DFT results

## Cu7Al6 (R-3m), (10-11) surface, 8.3 Å film
r2SCAN+D3(BJ) results
N(E) within ~0.2 eV of E_F: 0.334 states/eV per atom

## HfTi2Ga2 (P4/mbm), (100) surface, 10.8 Å film
HISS results
N(E) within ~0.2 eV of E_F: 0.723 states/eV per atom

## Y6GaTe5 (C2/m), (010) facet, t_film = 19.2 Å
r²SCAN results
N(E) within ~0.2 eV of E_F: 0.522 states/eV per atom

## LaCu2GaSn (P4/nmm), (100) facet, t_film = 10.9 Å
GGA-PBEsol results
N(E) within ~0.2 eV of E_F: 0.631 states/eV per atom

## Ta4VMo (P4/mmm)
mBEEF results
N(E) within ~0.2 eV of E_F: 1.191 states/eV per atom

## Fe2Ir (C2/m), (100) facet, t_film = 16.7 Å
GGA-PBEsol results
N(E) within ~0.2 eV of E_F: 1.170 states/eV per atom
spin polarization around the Fermi energy: 2.55 %
largest local spin magnetic moment μ_spin: 2.831 μB

## Sc2Mo2C3 (C2/m), (001) surface, 5.2 Å film
LDA results
N(E) within ~0.2 eV of E_F: 0.708 states/eV per atom

## PtPd4Cu4 (I4/mmm), (001) facet, t_film = 7.4 Å
GGA-PBEsol results
remark: doubtful
N(E) within ~0.2 eV of E_F: 0.923 states/eV per atom